DFT results

Task: estimate the r2SCAN result for glassy 81.7HfO₂·13La₂O₃·5.3Sc₂O₃ (remark: a learned potential made the glass).
Answer: zero-frequency dielectric constant 22.913

Task: estimate the r2SCAN result for glassy Ge₂₅Te₆₆Se₉ (remark: a learned potential made the glass).
Answer: zero-frequency dielectric constant 28.014

Q: What does r2SCAN give for glassy Ge₃₂As₃₈Te₃₀ (remark: a learned potential made the glass)?
A: The zero-frequency dielectric constant is 19.090.

Q: What does r2SCAN give for amorphous Ta58Ti24Si18 oxide (remark: a learned potential made the glass)?
A: The zero-frequency dielectric constant is 17.011.

Task: estimate the r2SCAN result for glassy 73Ta₂O₅·27Al₂O₃ (remark: a learned potential made the glass).
Answer: zero-frequency dielectric constant 14.040

Q: What does r2SCAN give for glassy 81.7SiO₂·14.2Li₂O·4.1B₂O₃ (remark: a learned potential made the glass)?
A: The zero-frequency dielectric constant is 4.726.

Task: estimate the r2SCAN result for glassy 91.9HfO₂·8.1Y₂O₃ (remark: a learned potential made the glass).
Answer: zero-frequency dielectric constant 19.229

Q: What does r2SCAN give for amorphous Zn39Sn31Mg30 oxide (remark: a learned potential made the glass)?
A: The zero-frequency dielectric constant is 13.190.

Task: estimate the r2SCAN result for glassy 87.6SiO₂·12.4B₂O₃ (remark: a learned potential made the glass).
Answer: zero-frequency dielectric constant 3.581

Task: estimate the r2SCAN result for glassy 52.7Ta₂O₅·25.9Ga₂O₃·21.4HfO₂ (remark: a learned potential made the glass).
Answer: zero-frequency dielectric constant 15.912

Q: What does r2SCAN give for amorphous In34Sn29Zn29Zr8 oxide (remark: a learned potential made the glass)?
A: The zero-frequency dielectric constant is 17.563.

Task: estimate the r2SCAN result for glassy 29.3Y₂O₃·49.6SiO₂·21.1Al₂O₃ (remark: a learned potential made the glass).
Answer: zero-frequency dielectric constant 10.839

Task: estimate the r2SCAN result for glassy 39HfO₂·35.2TiO₂·14.5Al₂O₃·11.3Y₂O₃ (remark: a learned potential made the glass).
Answer: zero-frequency dielectric constant 17.717

Q: What does r2SCAN give for glassy 57.6ZrO₂·29.4HfO₂·13Ta₂O₅ (remark: a learned potential made the glass)?
A: The zero-frequency dielectric constant is 21.706.

Task: estimate the r2SCAN result for glassy Si₃₃C₆₁H₆ (at.%, mass density 2.788 g cm⁻³) (remark: a learned potential made the glass).
Answer: zero-frequency dielectric constant 13.969

Q: What does r2SCAN give for glassy 74.9HfO₂·22.6SrO·2.6Al₂O₃ (remark: a learned potential made the glass)?
A: The zero-frequency dielectric constant is 17.485.

Q: What does r2SCAN give for amorphous Sn71Mg29 oxide (remark: a learned potential made the glass)?
A: The zero-frequency dielectric constant is 13.327.

Task: estimate the r2SCAN result for amorphous As27Ge23Te36Se14 (remark: a learned potential made the glass).
Answer: zero-frequency dielectric constant 17.519

Q: What does r2SCAN give for glassy Si₀.₇₅Al₀.₂₅O₀.₇₆₈N₀.₇₃₈ (remark: a learned potential made the glass)?
A: The zero-frequency dielectric constant is 6.930.

Q: What does r2SCAN give for glassy Si₁₆As₂₂Se₆₂ (remark: a learned potential made the glass)?
A: The zero-frequency dielectric constant is 7.946.

Task: estimate the r2SCAN result for amorphous Si59Zn26B15 oxide (remark: a learned potential made the glass).
Answer: zero-frequency dielectric constant 5.181

Task: estimate the r2SCAN result for glassy 32.5In₂O₃·37.1SnO₂·30.5SiO₂ (remark: a learned potential made the glass).
Answer: zero-frequency dielectric constant 13.414

Task: estimate the r2SCAN result for amorphous Si64P23Al13 oxide (remark: a learned potential made the glass).
Answer: zero-frequency dielectric constant 4.346

Task: estimate the r2SCAN result for glassy 69Ta₂O₅·31Lu₂O₃ (remark: a learned potential made the glass).
Answer: zero-frequency dielectric constant 15.618